Computed values

We ran r2SCAN+rVV10 on Ca2Ga2O2Se3 (No. 164) and found that its magnitude of e²qQ/h at the Ga site is 46.6 MHz, its highest zero-field quadrupole resonance frequency of the Ga nuclei is 23.3 MHz, its zz component of the O electric-field-gradient tensor in its principal axis system is 7.17 ×10²¹ V/m², its O-site field-gradient asymmetry parameter is 0.00, its magnitude of e²qQ/h at the O site is 4.44 MHz and its highest zero-field quadrupole resonance frequency of the O nuclei is 1.33 MHz.

When Cs6HI2Cl3 (No. 12) is calculated with r2SCAN+rVV10, the magnitude of e²qQ/h at the I site is 23.0 MHz and the highest zero-field quadrupole resonance frequency of the I nuclei is 6.19 MHz.

We ran r²SCAN on KNa3Cu2P2 (Pm) and found that its magnitude of e²qQ/h at the Cu site is 52.6 MHz and its highest zero-field quadrupole resonance frequency of the Cu nuclei is 26.5 MHz.

We ran r²SCAN on Zr4CoAg (P4/mcc) and found that its magnitude of e²qQ/h at the Co site is 4.19 MHz, its highest zero-field quadrupole resonance frequency of the Co nuclei is 0.899 MHz, its zz component of the Ag electric-field-gradient tensor in its principal axis system is -2.99 ×10²¹ V/m² and its Ag-site field-gradient asymmetry parameter is 0.00.

We ran r2SCAN+rVV10 on C26H24Br2CuN4O8 (No. 2) and found that its magnitude of e²qQ/h at the Br site is 546 MHz and its highest zero-field quadrupole resonance frequency of the Br nuclei is 274 MHz.

We ran r²SCAN on Y2Al2GeSi (No. 38) and found that its magnitude of e²qQ/h at the Ge site is 28.0 MHz, its highest zero-field quadrupole resonance frequency of the Ge nuclei is 4.40 MHz, its zz component of the Si electric-field-gradient tensor in its principal axis system is 2.26 ×10²¹ V/m² and its Si-site field-gradient asymmetry parameter is 0.69.

When Hf6PdGa2 (No. 189) is calculated with r²SCAN, the magnitude of e²qQ/h at the Ga site is 40.7 MHz and the highest zero-field quadrupole resonance frequency of the Ga nuclei is 20.3 MHz.

When SrCo2Ga2B (No. 123) is calculated with r²SCAN, the magnitude of e²qQ/h at the Co site is 37.2 MHz, the highest zero-field quadrupole resonance frequency of the Co nuclei is 7.68 MHz, the zz component of the Ga electric-field-gradient tensor in its principal axis system is -0.04 ×10²¹ V/m², the Ga-site field-gradient asymmetry parameter is 0.00, the magnitude of e²qQ/h at the Ga site is 0.176 MHz and the highest zero-field quadrupole resonance frequency of the Ga nuclei is 0.088 MHz.

We ran r²SCAN on BaPuO2N (No. 123) and found that its magnitude of e²qQ/h at the O site is 1.40 MHz, its highest zero-field quadrupole resonance frequency of the O nuclei is 0.374 MHz, its zz component of the N electric-field-gradient tensor in its principal axis system is 2.40 ×10²¹ V/m², its N-site field-gradient asymmetry parameter is 0.09, its magnitude of e²qQ/h at the N site is 1.18 MHz and its highest zero-field quadrupole resonance frequency of the N nuclei is 0.914 MHz.

When Au5InSb2 (No. 11) is calculated with r²SCAN, the magnitude of e²qQ/h at the Sb site is 139 MHz and the highest zero-field quadrupole resonance frequency of the Sb nuclei is 41.5 MHz.

We ran r²SCAN on Co2IrPd (P4/mmm) and found that its magnitude of e²qQ/h at the Pd site is 48.5 MHz and its highest zero-field quadrupole resonance frequency of the Pd nuclei is 14.5 MHz.

When TiVMo6 (P4/mmm) is calculated with r²SCAN, the magnitude of e²qQ/h at the V site is 0.362 MHz and the highest zero-field quadrupole resonance frequency of the V nuclei is 0.078 MHz.

We ran r2SCAN+rVV10 on Rb3Sc3US8 (No. 166) and found that its magnitude of e²qQ/h at the Sc site is 3.28 MHz and its highest zero-field quadrupole resonance frequency of the Sc nuclei is 0.675 MHz.

When Ba2CaRe2N6 (C2/m) is calculated with r²SCAN, the magnitude of e²qQ/h at the Ca site is 2.46 MHz, the highest zero-field quadrupole resonance frequency of the Ca nuclei is 0.521 MHz, the zz component of the Re electric-field-gradient tensor in its principal axis system is 41.3 ×10²¹ V/m², the Re-site field-gradient asymmetry parameter is 0.34, the magnitude of e²qQ/h at the Re site is 1935 MHz and the highest zero-field quadrupole resonance frequency of the Re nuclei is 568 MHz.

When Sr2CoTiO6 (No. 225) is calculated with r2SCAN+U, the magnitude of e²qQ/h at the Co site is 134 MHz, the highest zero-field quadrupole resonance frequency of the Co nuclei is 28.6 MHz, the zz component of the Ti electric-field-gradient tensor in its principal axis system is 0.015 ×10²¹ V/m², the Ti-site field-gradient asymmetry parameter is 0.12, the magnitude of e²qQ/h at the Ti site is 0.089 MHz and the highest zero-field quadrupole resonance frequency of the Ti nuclei is 0.019 MHz.

When Ti2Fe2Ru2GaAl (P-4m2) is calculated with r²SCAN, the magnitude of e²qQ/h at the Al site is 0.586 MHz and the highest zero-field quadrupole resonance frequency of the Al nuclei is 0.156 MHz.

We ran r²SCAN on Co3NiAlGe3 (No. 146) and found that its magnitude of e²qQ/h at the Ni site is 1.47 MHz, its highest zero-field quadrupole resonance frequency of the Ni nuclei is 0.733 MHz, its zz component of the Al electric-field-gradient tensor in its principal axis system is -1.21 ×10²¹ V/m², its Al-site field-gradient asymmetry parameter is 0.00, its magnitude of e²qQ/h at the Al site is 4.29 MHz and its highest zero-field quadrupole resonance frequency of the Al nuclei is 1.29 MHz.

We ran r²SCAN on BiScWO6 (P-31c) and found that its magnitude of e²qQ/h at the Sc site is 8.90 MHz, its highest zero-field quadrupole resonance frequency of the Sc nuclei is 1.91 MHz, its zz component of the W electric-field-gradient tensor in its principal axis system is 5.87 ×10²¹ V/m², its W-site field-gradient asymmetry parameter is 0.00, its zz component of the O electric-field-gradient tensor in its principal axis system is 3.62 ×10²¹ V/m² and its O-site field-gradient asymmetry parameter is 0.19.

We ran r²SCAN on ScHfGe2 (Amm2) and found that its magnitude of e²qQ/h at the Hf site is 118 MHz and its highest zero-field quadrupole resonance frequency of the Hf nuclei is 24.7 MHz.

When ZrVO4 (Cmmm) is calculated with r2SCAN+U, the magnitude of e²qQ/h at the V site is 7.23 MHz and the highest zero-field quadrupole resonance frequency of the V nuclei is 1.52 MHz.

We ran r²SCAN on ZrVPd6 (No. 123) and found that its magnitude of e²qQ/h at the V site is 0.326 MHz and its highest zero-field quadrupole resonance frequency of the V nuclei is 0.070 MHz.

When YFeB2 (No. 62) is calculated with r²SCAN, the magnitude of e²qQ/h at the B site is 0.395 MHz and the highest zero-field quadrupole resonance frequency of the B nuclei is 0.202 MHz.

We ran r2SCAN+rVV10 on C14H14ClNO6 (P-1) and found that its magnitude of e²qQ/h at the Cl site is 67.6 MHz and its highest zero-field quadrupole resonance frequency of the Cl nuclei is 33.9 MHz.

When NbPd2Pt5 (No. 139) is calculated with r²SCAN, the magnitude of e²qQ/h at the Pd site is 23.1 MHz and the highest zero-field quadrupole resonance frequency of the Pd nuclei is 6.93 MHz.